First-principles data

hydroxylated α-cristobalite SiO2(101) (single silanols, 4.9 OH/nm²), Si atom (in C4H12NSi; bonded to N and 2 C, and to O of the surface) of the adsorbed product of the step O-H* + SiMe2(NMe2)2 → O-SiMe2(NMe2)* + HNMe2, coverage = 0.61/nm2 by HSE06 ΔSCF on r2SCAN+rVV10 geometries (remark: not checked against measurements; the product may have lower forms) → core-level Si 2p3/2 binding-energy shift (relative to Si bonded to 2 N and 2 C in gaseous SiMe2(NMe2)2) 1.10 eV